formula; space group; functional; absorption cross section per unit volume of a small sphere in water from 400 to 700 nm [μm²/μm³]; absorption cross section per unit volume of a small sphere in water from 700 to 1350 nm [μm²/μm³]
BaCoRuAs2; I-4m2; r2SCAN; 18; 6.3
Ca1 Pd2 Sb1; Pnma, No. 62; r2SCAN; 17; 5.6
Ca2 Cu1 Si3; Fmmm, No. 69; r2SCAN; 11; 6.1
Ag1 Mg3 Rh1; Cmcm, No. 63; r2SCAN; 22; 4.6
Cu4 Pt3 Ti2; C2/m, No. 12; r2SCAN; 9.2; 3.8
B2 TiCu; Pm-3m, No. 221; r2SCAN; 19; 8.5
Au1 Ir1 Y2; P4/mmm, No. 123; r2SCAN; 25; 7.3
Ga1 Pd1 Sb1; F-43m, No. 216; r2SCAN; 13; 7.2
Ir1 La1 Sb1; I41md, No. 109; r²SCAN+rVV10; 17; 5.1
Ag2 Pd1 Sr2; C2/m, No. 12; r2SCAN; 31; 8.2
Co1 Fe4 Si1; P4/mmm, No. 123; r2SCAN; 13; 3.9
Au3 In2 Mg1 Y3; Amm2, No. 38; r2SCAN; 17; 4.7
Al2 Hf1 Sc1; P4/mmm, No. 123; r2SCAN; 16; 6.3
Ga1 In2 Mg6; C2/m, No. 12; r2SCAN; 5.2; 1.4
Co1 Ir1 V1; P63/mmc, No. 194; r2SCAN; 5.9; 2.1
Al1 Rh5 Ti2; Pbam, No. 55; r2SCAN; 6.7; 3.4
Ir4 Zn5; I4/mmm, No. 139; r2SCAN; 13; 5.8
Ge1 Rh5 Ti2; Pbam, No. 55; r2SCAN; 6.3; 2.9
Al3 Cu1 Y1; I4mm, No. 107; r2SCAN; 12; 4.6
Ga4 Ir1 Ru2; I4/mmm, No. 139; r2SCAN; 16; 4.7
Ba1 Pt2 Sn2; P21/m, No. 11; r2SCAN; 28; 4.8
Mg1 Pd9 Sb2; P4/mmm, No. 123; r2SCAN; 13; 3.3
Cu1 Mg8 Pt2; C2/m, No. 12; r2SCAN; 21; 2.8
Ag4 Au2 Ba3; C2/m, No. 12; r2SCAN; 32; 8.5
Ge1 P3 Se4 Y8; R-3m, No. 166; r2SCAN; 12; 18
Ge2 La3 Ni3; Cmcm, No. 63; r2SCAN; 19; 5.8
Cu1 Pd2 Ta1; Pmmn, No. 59; r2SCAN; 10; 4.0
Nb3 Ni1 Ru2; Cmmm, No. 65; r2SCAN; 8.3; 3.5
Ga3 Mg2 Ni4; Cmce, No. 64; r2SCAN; 21; 4.4
C1 Se2 V2; R-3m, No. 166; r²SCAN+rVV10; 11; 4.9
Sc4 Y1 Zn5; P4/mmm, No. 123; r2SCAN; 17; 6.9
Cu2 Ga1 Rh1; F-43m, No. 216; r2SCAN; 24; 6.0